Calculated properties

## gas-phase reaction MoCl4 + HCOOH → Mo(HCOO)Cl3 + HCl
transition-state theory with Eckart tunneling on PW6B95-D3(BJ)//ωB97X-D3(BJ) results
remark: the same calculation in ωB97M-V missed its lab check on rates
log10 of the rate constant in cm³ molecule⁻¹ s⁻¹ (100 °C, high-pressure limit): -17.7
log10 of the rate constant in cm³ molecule⁻¹ s⁻¹ (200 °C, high-pressure limit): -16.8
log10 of the rate constant in cm³ molecule⁻¹ s⁻¹ (300 °C, high-pressure limit): -16.1
log10 of the rate constant in cm³ molecule⁻¹ s⁻¹ (400 °C, high-pressure limit): -15.6

## gas-phase reaction Al(CH3CH(CH3)O)(CH3)2 + SiF(OH)(OSiH3)2 → Al(OSiF(OSiH3)2)(CH3CH(CH3)O)(CH3) + CH4, second reactant: a molecular model of a silanol beside a fluoride; surface modeled: silica
transition-state theory with Eckart tunneling on ωB97M-V//ωB97X-D3(BJ) results
remark: not checked against measurements; overstated, as the saddle lies below the reactants
log10 of the rate constant in cm³ molecule⁻¹ s⁻¹ (100 °C, high-pressure limit): -14.3
log10 of the rate constant in cm³ molecule⁻¹ s⁻¹ (200 °C, high-pressure limit): -15.2
log10 of the rate constant in cm³ molecule⁻¹ s⁻¹ (300 °C, high-pressure limit): -15.7
log10 of the rate constant in cm³ molecule⁻¹ s⁻¹ (400 °C, high-pressure limit): -16.0

## homogeneous gas reaction VOCl3 + SiH4 → V(SiH3)(OH)Cl3 (addition route)
transition-state theory with Eckart tunneling on PBE0-D3(BJ)//ωB97X-D3(BJ) results
remark: not checked against measurements; may be far slower at low pressure
log10 of the rate constant in cm³ molecule⁻¹ s⁻¹ (100 °C, high-pressure limit): -34.5
log10 of the rate constant in cm³ molecule⁻¹ s⁻¹ (200 °C, high-pressure limit): -30.2
log10 of the rate constant in cm³ molecule⁻¹ s⁻¹ (300 °C, high-pressure limit): -27.3
log10 of the rate constant in cm³ molecule⁻¹ s⁻¹ (400 °C, high-pressure limit): -25.1

## gas-phase reaction SiCl(CH3)3 + Si(NH2)4 → Si(CH3)3(NH2) + SiCl(NH2)3, second reactant: a molecular model of an amino group; surface modeled: silicon nitride
transition-state theory with Eckart tunneling on PBE0-D3(BJ)//ωB97X-D3(BJ) results
remark: not checked against measurements
log10 of the rate constant in cm³ molecule⁻¹ s⁻¹ (100 °C, high-pressure limit): -25.5
log10 of the rate constant in cm³ molecule⁻¹ s⁻¹ (200 °C, high-pressure limit): -23.4
log10 of the rate constant in cm³ molecule⁻¹ s⁻¹ (300 °C, high-pressure limit): -22.0
log10 of the rate constant in cm³ molecule⁻¹ s⁻¹ (400 °C, high-pressure limit): -21.1

## gas-phase reaction Ru(EtCp)(dmpd) + C6H5OH → Ru(OC6H5)(dmpd) + EtCpH, second reactant: a molecular model of a phenolic hydroxyl; surface modeled: an oxidised carbon mask, or a resist; EtCpH: 1-ethylcyclopentadiene, dmpd: 2,4-dimethylpentadienyl
transition-state theory with Eckart tunneling on PBE0-D3(BJ)//ωB97X-D3(BJ) results
remark: not checked against measurements
log10 of the rate constant in cm³ molecule⁻¹ s⁻¹ (100 °C, high-pressure limit): -36.6
log10 of the rate constant in cm³ molecule⁻¹ s⁻¹ (200 °C, high-pressure limit): -32.3
log10 of the rate constant in cm³ molecule⁻¹ s⁻¹ (300 °C, high-pressure limit): -29.5
log10 of the rate constant in cm³ molecule⁻¹ s⁻¹ (400 °C, high-pressure limit): -27.6

## gas-phase ligand exchange between NiCl2 and Si2H6 to form NiHCl and SiH3SiH2Cl
transition-state theory with Eckart tunneling on r2SCAN-D4//ωB97X-D3(BJ) results
remark: not checked against measurements
log10 of the rate constant in cm³ molecule⁻¹ s⁻¹ (100 °C, high-pressure limit): -18.1
log10 of the rate constant in cm³ molecule⁻¹ s⁻¹ (200 °C, high-pressure limit): -16.5
log10 of the rate constant in cm³ molecule⁻¹ s⁻¹ (300 °C, high-pressure limit): -15.9
log10 of the rate constant in cm³ molecule⁻¹ s⁻¹ (400 °C, high-pressure limit): -15.6

## the gas-phase reaction HfCp2Cl2 + SiH3OSiOSiH3 → Hf(SiCl(OSiH3)2)Cp2Cl, second reactant: a molecular model of a twofold Si, which is a silylene; surface modeled: silica
transition-state theory with Eckart tunneling on ωB97M-V//ωB97X-D3(BJ) results
remark: not checked against measurements; overstated, as the saddle lies below the reactants
log10 of the rate constant in cm³ molecule⁻¹ s⁻¹ (100 °C, high-pressure limit): -14.0
log10 of the rate constant in cm³ molecule⁻¹ s⁻¹ (200 °C, high-pressure limit): -14.5
log10 of the rate constant in cm³ molecule⁻¹ s⁻¹ (300 °C, high-pressure limit): -14.8
log10 of the rate constant in cm³ molecule⁻¹ s⁻¹ (400 °C, high-pressure limit): -15.0

## gas-phase reaction Ru(tmm)(CO)2 + Si(CH3)(OSiH3)3 → Ru(Si(OSiH3)3)(CH3)(tmm)(CO)2, second reactant: a molecular model of a methyl; surface modeled: a low-k organosilicate; tmm: trimethylenemethane
transition-state theory with Eckart tunneling on ωB97M-V//ωB97X-D3(BJ) results
remark: not checked against measurements; the pair has a much lower bound form, so the molecule may stay on the site instead
log10 of the rate constant in cm³ molecule⁻¹ s⁻¹ (100 °C, high-pressure limit): -21.3
log10 of the rate constant in cm³ molecule⁻¹ s⁻¹ (200 °C, high-pressure limit): -20.4
log10 of the rate constant in cm³ molecule⁻¹ s⁻¹ (300 °C, high-pressure limit): -19.8
log10 of the rate constant in cm³ molecule⁻¹ s⁻¹ (400 °C, high-pressure limit): -19.4

## the gas-phase ligand exchange AlH(CH3)2 + BCl3 → AlH(CH3)Cl + BCl2CH3
transition-state theory with Eckart tunneling on PBE0-D3(BJ)//ωB97X-D3(BJ) results
remark: not checked against measurements; overstated, as the saddle lies below the reactants
log10 of the rate constant in cm³ molecule⁻¹ s⁻¹ (100 °C, high-pressure limit): -15.2
log10 of the rate constant in cm³ molecule⁻¹ s⁻¹ (200 °C, high-pressure limit): -15.1
log10 of the rate constant in cm³ molecule⁻¹ s⁻¹ (300 °C, high-pressure limit): -14.9
log10 of the rate constant in cm³ molecule⁻¹ s⁻¹ (400 °C, high-pressure limit): -14.8

## gas-phase ligand exchange between TiI4 and Al(CH3)3 to form Ti(CH3)I3 and Al(CH3)2I
transition-state theory with Eckart tunneling on PBE0-D3(BJ)//ωB97X-D3(BJ) results
remark: not checked against measurements; one step's saddle wasn't found in DFT; overstated, as the saddle lies below the reactants
log10 of the rate constant in cm³ molecule⁻¹ s⁻¹ (100 °C, high-pressure limit): -14.1
log10 of the rate constant in cm³ molecule⁻¹ s⁻¹ (200 °C, high-pressure limit): -14.2
log10 of the rate constant in cm³ molecule⁻¹ s⁻¹ (300 °C, high-pressure limit): -14.2
log10 of the rate constant in cm³ molecule⁻¹ s⁻¹ (400 °C, high-pressure limit): -14.1

## gas-phase abstraction Ru(C2H5)Cp(CO)2 + CH3 → Ru(C2H4)Cp(CO)2 + CH4
transition-state theory with Eckart tunneling on PBE0-D3(BJ)//ωB97X-D3(BJ) results
remark: not checked against measurements
log10 of the rate constant in cm³ molecule⁻¹ s⁻¹ (100 °C, high-pressure limit): -16.2
log10 of the rate constant in cm³ molecule⁻¹ s⁻¹ (200 °C, high-pressure limit): -15.7
log10 of the rate constant in cm³ molecule⁻¹ s⁻¹ (300 °C, high-pressure limit): -15.3
log10 of the rate constant in cm³ molecule⁻¹ s⁻¹ (400 °C, high-pressure limit): -14.9

## the gas-phase ligand exchange Si(CH3)4 + Si2H6 → SiH(CH3)3 + CH3SiH2SiH3
transition-state theory with Eckart tunneling on r2SCAN-D4//ωB97X-D3(BJ) results
remark: not checked against measurements
log10 of the rate constant in cm³ molecule⁻¹ s⁻¹ (100 °C, high-pressure limit): -54.2
log10 of the rate constant in cm³ molecule⁻¹ s⁻¹ (200 °C, high-pressure limit): -45.8
log10 of the rate constant in cm³ molecule⁻¹ s⁻¹ (300 °C, high-pressure limit): -40.3
log10 of the rate constant in cm³ molecule⁻¹ s⁻¹ (400 °C, high-pressure limit): -36.4